compound & space group & system & method & remark & result \\
\hline
Gd₃Pd₃CdSn₂ & Amm2 & - & r2SCAN & doubtful: it includes the strain energy of another functional's geometry & enthalpy of mixing ΔH_mix from the P6̄2m end members GdPdSn and GdPdCd 10.47 meV/atom \\
VInF₃ & C2/m & - & HSEsol & - & theoretical energy band gap 0.00 eV \\
Al₃InPAsSb₂ & Amm2 & - & PET-OMat-S (machine-learned potential) & - & ΔEf -0.24 eV atom⁻¹ \\
In2SbSe & C2/m & - & LDA & - & N(E) within ~0.4 eV of EF 0.321 states/eV per atom \\
Hf₂Sn₂S₇Se & Pm & neutral S vacancy defect (site 7 of 7), simulation box of 24 atoms & r²SCANh & doubtful & M_tot per cell 0.250 μ_B; largest single-site spin moment (m_max) 0.037 μ_B \\
RbK2Nb3O9 & P3m1 & - & HSE06 & - & enthalpy of mixing ΔH_mix from the R3m end members KNbO₃ and RbNbO₃ 2.369 meV/atom \\
(110)-oriented Ca₂Ti₂SnO₈ surface & C2/m & 10.5 Å thick film & rigid-ion Morse (force field) & - & γ_surf 1.16 J/m² \\
Nb₃V & Fm3̄m & - & PBEsol & - & atomic volume 16.4 Å^3/atom \\
FrRb2Au3 & P4/mmm & - & HSE06 & - & theoretical widest band gap in the vicinity of the Fermi level 0.576 eV; theoretical E_gap (HOMO-LUMO) 0.576 eV \\
NaAlP₂Se₆ & - & As atom occupying a P lattice site in a sheet, doped with 12.5% arsenic & PBEsol & - & E_vac − E_CBM 4.10 eV \\
(101̄0)-oriented Sc₃Rh₂PdGa₃ surface & P6̄2m & 12.4 Å thick film & PBEsol & - & work function 3.91 eV \\
(111)-oriented Mg₂Sc₆O surface & Fm3̄m & 20.8 Å thick film & PBEsol & - & γ_surf 1.27 J/m² \\
Sr₂Rh₃Sn & R3̄m & Bi atom occupying a Sn lattice site, 1 of 4 replaced & r²SCAN+SOC & - & N(E) within ~0.4 eV of EF 0.596 states/eV per atom \\
Ba₈Pt₃S & R3̄m & Sr atom occupying a Ba lattice site (next to 2 Pt and 1 S), doped with 12.5% strontium & r2SCAN & - & a-axis length 9.147 angstrom; c-axis lattice parameter 22.57 angstrom; mean dopant–neighbour distance over the 3 closest atoms 3.056 angstrom; lattice volume change on a per-atom basis -2.266 % \\
Ba₃Pt₃Ga & P1̄ & - & HSE06 & - & N(E) within ~0.4 eV of EF 0.377 states/eV per atom \\
Sc2MoO6 & P42/mnm & - & WC & - & hole conductivity effective mass (directional harmonic mean) 2.189 m0 \\
Ge₄SSe₃ & Pm & neutral Se interstitial, 32-atom cell, chemical potentials of the pure elements & LDA & - & energy of formation 1.74 eV \\
Ta₄CdRh₁₁ & Amm2 & dopants close together & r2SCAN & doubtful & E_int of the pair (< 0 for attraction) -0.221 eV \\
stannite Cu₂ZnSnS₄ & - & Re atom occupying a Cu lattice site, 1 of 8 replaced & HSE06 & - & theoretical widest band gap in the vicinity of the Fermi level 0.624 eV; theoretical E_gap (HOMO-LUMO) 0.000 eV \\
wolframite-type ScTaO4 & P2/c & H substituting for O (next to 2 Sc and 1 Ta), 1 in 16 & HSE06 & - & a-axis length 4.789 angstrom; unit-cell parameter b 5.666 angstrom; c-axis lattice parameter 5.139 angstrom; mean dopant–neighbour distance over the 3 closest atoms 2.122 angstrom; lattice volume change on a per-atom basis -0.036 % \\
Ag₄Zn₃ & I4/mmm & - & HSE06 & - & theoretical energy band gap 0.00 eV \\
wurtzite-derived MgGeN₂ & - & Ru atom occupying a Ge lattice site, 1 of 8 replaced & MACE-MPA-0+D3(BJ) (machine-learned potential) & - & ΔE_sub 3.50 eV \\
VMo₆ & R3̄m & - & LDA & - & N(E) within ~0.2 eV of EF 0.534 states/eV per atom \\
γ'-MoC & P63/mmc & Ti substituting for Mo (site 1 of 2), 1 in 16 & r2SCAN & - & ΔE_sub 0.23 eV \\